DFT results

## ZrCoSi (No. 62)
r2SCAN meta-GGA results
remark: the magnetic order is undecided
max. atomic moment: 0.84 Bohr magnetons
magnetic polarization J: 0.21 T
abs(P(E<sub>F</sub>)): 15 %
energy by which FM order is favored over the best competing order: 1 meV per magnetic atom

## InAsTe<sub>3</sub> (No. 160)
HSE06 hybrid DFT results
computed smallest direct gap: 0.82 eV
computed energy gap including spin-orbit interaction: 0.00 eV

## Hf6Zn7 (R-3m), (01-12) surface
r2SCAN meta-GGA results
work function: 3.8 eV

## Sr<sub>2</sub>Ca(PO<sub>4</sub>)<sub>2</sub> (No. 166)
r2SCAN meta-GGA results
modulus of elasticity in shear: 51 GPa
elastic modulus (E): 131 GPa

## Y<sub>5</sub>Sn<sub>2</sub>Bi<sub>2</sub> (No. 64)
r²SCAN+rVV10 results
ΔH<sub>f</sub>: -1.0 eV atom⁻¹

## CaYRh<sub>4</sub> (No. 216)
r2SCAN meta-GGA results
bulk modulus B<sub>0</sub>: 153 GPa

## Fe2O(SO4)2 (C2/m)
r²SCAN+U results
max. atomic moment: 3.71 Bohr magnetons
magnetic polarization J: 0.00 T
energy by which FM order is favored over the best competing order: -200 meV per magnetic atom

## triclinic CuLi3B3O7 (#2)
r2SCAN meta-GGA results
D<sub>calc</sub>: 2.81 g/cm³
E<sub>hull</sub> (compound itself excluded from the hull): 30 meV/atom
cohesive energy E<sub>c</sub>: 5.64 eV atom⁻¹